Calculations on Lu_Np in CuNpOP (P4/nmm) (1 in 8) with DFT (PBEsol) yield a substitution energy of -1.1 eV.

Calculations on H substituting for O in AgBO2 (I-42d) (1 in 16) with hybrid DFT (HSE06) (remark: doubtful: it includes the strain energy of another functional's geometry) yield a substitution energy of 3.9 eV.

Calculations on Ni substituting for Al in Y3ZnAl2 (P4/mmm) (1 in 8) with DFT (PBEsol) yield a substitution energy of 0.6 eV.

Calculations on Ti_V (site 1 of 2) in Mo3V4 (R-3m) (1 in 16) with hybrid DFT (HSE06) yield a substitution energy of 0.5 eV.

Calculations on Pb_Ga in ordered GaAs0.75Sb0.25 (I-42m) (1 in 20) with r2SCAN+SOC (remark: doubtful: it includes the strain energy of another functional's geometry) yield a substitution energy of 1.8 eV.

Calculations on Si_Ga (site 5 of 6) in ordered In0.25Ga0.75P0.875As0.125 (R3m) (1 in 18) with DFT (r2SCAN) yield a substitution energy of 1.7 eV.

Calculations on Mg_Zn (site 1 of 2) in AgAu8Zn5 (I-4) (1 in 10) with r2SCAN+SOC yield a substitution energy of -0.5 eV.

Calculations on Zn_Al in Al2Cu3Ti (P6_3/mmc) (1 in 12) with DFT (PBEsol) yield a substitution energy of 0.5 eV.

With MACE-MPA-0 (machine-learned potential), we obtain for Ga_Sn in Mg2O4SnZn (Pm) (1 in 4) a substitution energy of -0.9 eV.

Calculations on La_Ta in cubic Laves phase Co2Ta (1 in 8) with DFT (PBEsol) yield a substitution energy of 1.8 eV.

With DFT (PBEsol), we obtain for Pb_Na in ordered K0.5Na0.5TaO3 (Fm-3m) (1 in 4) (remark: doubtful) a substitution energy of 2.1 eV.

Calculations on N_Se in rock-salt ScSe (1 in 16) with DFT (LDA) (remark: doubtful: it includes the strain energy of another functional's geometry) yield a substitution energy of -0.5 eV.

With SOGGA11, we obtain for Se_N (site 1 of 2) in γ-N3Nb4 (1 in 15) (remark: doubtful: it includes the strain energy of another functional's geometry) a substitution energy of 4.2 eV.

Calculations on Zr_V (12-fold site) in B4Mo3V3 (C2) (1 in 9) with MACE-MPA-0 (machine-learned potential) yield a substitution energy of 1.4 eV.

With PET-OMat-S+D3(BJ) (machine-learned potential), we obtain for a boron-for-zinc substitution in zincblende zinc monoselenide (1 in 16) a substitution energy of 2.7 eV.

With DFT (PBEsol), we obtain for Cd_Ag (site 3 of 4) in Ag7Pd3 (P-1) (1 in 21) a substitution energy of -0.6 eV.

With DFT (r2SCAN), we obtain for Al_B in BNi6Sc2 (Fm-3m) (1 in 4) a substitution energy of 1.4 eV.

Calculations on Se_P (site 2 of 3) in AuLa2P4Pd3 (C222) (1 in 12) with PET-OMat-S (machine-learned potential) yield a substitution energy of 0.4 eV.

Calculations on Ge_As in AsLa2Se (Pmmn) (1 in 8) with hybrid DFT (HSE06) yield a substitution energy of 1.5 eV.

Calculations on Cd_Ca in CaInPdPt (F-43m) (1 in 8) with r2SCAN+SOC yield a substitution energy of 0.8 eV.

With r2SCAN+rVV10, we obtain for Cr_Mo in HfMoO4 (I4_1/amd) (1 in 4) a substitution energy of 0.5 eV.

With DFT (PBEsol), we obtain for Al_Si (next to 3 Ge and 1 Si) in Ge2Si2Sn3 (P1) (1 in 8) a substitution energy of -0.1 eV.

Calculations on Se_S (4-fold site) in CdPb2S3 (Imm2) (1 in 15) with revTPSS (remark: doubtful: it includes the strain energy of another functional's geometry) yield a substitution energy of 0.0 eV.

With PET-OMat-S (machine-learned potential), we obtain for Pt substituting for Al in TiCu2Al (Fm-3m) (1 in 8) a substitution energy of -0.5 eV.